Computed values

PdIn₂ in I4/mcm | PBEsol | B0 92 GPa
Cs₂FCl in R3̄m | SevenNet-0 (machine-learned potential) | softest optical mode frequency at q = 0 (negative if unstable) 39.98 cm^-1
BaSrPtBr in P21/m | HSE06 | Debye characteristic temperature from elastic data 146.5 K
TaPt₂S₃Se₃ in P3m1 | rVV10 | B0 47 GPa
MoWS₆ in P4/n | HSE06 | crystallographic density Dx 3.666 g/cm3 | mean distance to the closest neighbouring atom 2.137 angstrom | cell length a 5.758 angstrom | unit-cell edge length c 12.90 angstrom | average distance from the S site to the atoms in its nearest-neighbour shell 2.226 angstrom
rock-salt strontium sulfide, uniaxial strain ∥ [111]: -0.8% | PBEsol on HSE06 bands + SOC | spherically averaged electron mobility μn (300 K) 52.62 cm²/Vs | electron mobility along the stress direction at room temperature 52.55 cm²/Vs | average electron mobility perpendicular to the stress at room temperature 52.65 cm²/Vs
Cs₂NaRhI₄Br₂ in C2/m | r2SCAN (remark: without LO-TO splitting) | maximum zone-center phonon frequency (no LO-TO splitting) 230 cm^-1
FeWF₆ in Fm3̄m | PBEsol (remark: without LO-TO splitting) | maximum zone-center phonon frequency (no LO-TO splitting) 569 cm^-1
Mg₃MoAs₄ in Pmn2₁ | PBEsol | heat of formation -0.13 eV per atom
Cu₂InAlSe₄ in I4̄ | HSE06 | crystallographic density Dx 5.191 g/cm3 | mean distance to the closest neighbouring atom 2.444 angstrom | cell length a 5.733 angstrom | unit-cell edge length c 11.38 angstrom | mean interatomic distance between selenium and its 4 nearest neighbouring atoms 2.479 angstrom
MnFe₂Pd₃ in P4/mmm | HSE06 (remark: not the ground state; doubtful: it relaxed to a cell whose proportions differ from the given one's by over 8%) | softest optical mode frequency at q = 0 (negative if unstable) -279.8 cm^-1
GaBP₂ in Cm | r²SCAN+D3(BJ) (remark: doubtful: it includes the strain energy of another functional's geometry) | heat of formation -0.25 eV per atom
InGa3PSb2As in Pmm2 | PBEsol | arithmetic mean of the Voigt and Reuss shear moduli 32.19 GPa | Hill Young's modulus EH 81.46 GPa | highest zone-center phonon frequency of the computed cell 310.1 cm^-1 | mixing energy relative to InGa₃PAs₃ and InGa₃PSb₃ in the Pmm2 structure 30.14 meV per atom | VRH Poisson's ratio 0.266 | Vickers hardness HV from an empirical formula 4.860 GPa
silver tetraiodomercurate (Ag₂HgI₄) in I4̄2m | r²SCAN+D3(BJ) | heat of formation -0.51 eV per atom
LuBiO2I2 in P4mm | r²SCAN+D3(BJ) | softest optical mode frequency at q = 0 (negative if unstable) 46.00 cm^-1
MgBiO₃ in R3̄, under biaxial strain of +2% in the (101̄0) plane, other dimensions fixed | MACE-MPA-0 (machine-learned potential) | softest optical mode frequency at q = 0 (negative if unstable) 87.74 cm^-1
In2MnCdF6 in Fm-3m | PBEsol (remark: not the ground state) | atomic volume 15.9 A^3/atom
InGa₂AlAs₄ in Pmm2, (001) biaxial strain, ε = +0.8% | r²SCAN+D3(BJ) | E(ε) − E(0) 1.029 meV per atom | average in-plane stress (σxx + σyy)/2 (tensile > 0) 0.860 GPa
InFeCl₆ in P1̄ | HSE06 | computed band gap Eg 2.60 eV
Pd₂Cd₅Au in Cmmm | vdW-DF3-opt1 | heat of formation -0.25 eV per atom
BaSr₂SnC in P4/mmm | LAK | atomic volume 32.8 A^3/atom
BaVO₂ in R3̄m | HSE06 (remark: not the ground state) | net magnetic moment μ 0.75 μ_B/atom
PtNi₃ in R3̄m, under +4.5% shear between [11̄00] and [0001] | vdW-DF2 | electronic DOS in a window of about ±0.2 eV centered on the Fermi energy 1.702 states/eV per atom | mean Fermi speed 2.448 10⁵ m/s | spin polarization near the Fermi level -75.63 % | largest atomic spin magnetic moment 0.705 μ_B | E(ε) − E(0) 5.409 meV per atom | shear stress τ 2.891 GPa
Mg2Co3In in Cmmm, on the lattice of Mg2Rh3In | HSE06 (remark: doubtful: the run may have ended in a false, metastable or unconverged electronic or spin state) | softest optical mode frequency at q = 0 (negative if unstable) -149.8 cm^-1